- cubic Ca-Y-Au compound CaYAu2 (No. 225): DFT-r2SCAN solar absorptance of a flat surface 33 %, −ε′/ε″ (633 nm) 1.08, reflectance at 633 nm 60 %, visible light transmission (VLT) at 10 nm film thickness 60 %, 633 nm reflectivity contrast between light polarizations 0 points, principal plasma energy ratio ħω_p,mid/ħω_p,max 1
- PtTe2 (P-3m1): DFT-r2SCAN solar absorptance of a flat surface 36 %, −ε′/ε″ (633 nm) 0.16, reflectance at 633 nm 64 %, visible light transmission (VLT) at 10 nm film thickness 16 %
- BaAl4 (I4/mmm): DFT-r2SCAN solar absorptance of a flat surface 40 %, −ε′/ε″ (300 nm) 1.05, reflectance at 300 nm 68 %, visible light transmission (VLT) at 10 nm film thickness 13 %, 300 nm reflectivity contrast between light polarizations 5 points, principal plasma energy ratio ħω_p,mid/ħω_p,max 1
- CaAlB4 (Cmmm): DFT-r2SCAN solar absorptance of a flat surface 55 %, −ε′/ε″ (555 nm) 0.00, reflectance at 555 nm 34 %, visible light transmission (VLT) at 10 nm film thickness 46 %, 555 nm reflectivity contrast between light polarizations 12 points, principal plasma energy ratio ħω_p,mid/ħω_p,max 0.55
- tetragonal Li-Al-Sn compound Li2AlSn (No. 123): DFT-r2SCAN solar absorptance of a flat surface 26 %, −ε′/ε″ (350 nm) 0.33, reflectance at 350 nm 53 %, visible light transmission (VLT) at 10 nm film thickness 26 %, 350 nm reflectivity contrast between light polarizations 29 points, principal plasma energy ratio ħω_p,mid/ħω_p,max 1
- Y3SnC (Pm-3m): DFT-r2SCAN solar absorptance of a flat surface 56 %, −ε′/ε″ (450 nm) 0.00, reflectance at 450 nm 37 %, 450 nm reflectivity contrast between light polarizations 0 points
- monoclinic niobium ditelluride: r2SCAN+rVV10 solar absorptance of a flat surface 55 %, redness minus yellowness (a* − b*) 0.00
- Zr2AlC MAX phase: r2SCAN+rVV10 solar absorptance of a flat surface 50 %, −ε′/ε″ (633 nm) 0.00, reflectance at 633 nm 45 %